DFT results

K2Ge2O3 [#199] was studied in DFT-r2SCAN, where its bulk modulus equals 35 GPa.

Within DFT-r2SCAN, Ti3Mo2Ge3 [#193] is found to have a shear modulus of 70 GPa and a Young's modulus of 185 GPa.

NiPtRh2O6 [#146] was studied in r2SCAN+U, where its bulk modulus equals 231 GPa.

Within DFT-r2SCAN, the (211) surface plane of CdAsP [#24] is found to have a surface energy of 0.59 J/m2.

Within r2SCAN+rVV10, the (0001) surface plane of HgMo3S6 [#182] is found to have a surface energy of 0.11 J/m2.

LiInO2 [I41/amd] was studied in DFT-r2SCAN, where its bulk modulus equals 108 GPa.

Within r2SCAN+rVV10, the (210) surface plane of Fe2HfGe [#225] (nonmagnetic calculation) is found to have a surface energy of 3.10 J/m2.

pyrochlore Bi2Ti2O7 was studied in a calculation of effective masses (r2SCAN on HSE06's structure, without spin-orbit coupling), where its holes' distance to the next band at their edge equals 0.00 eV.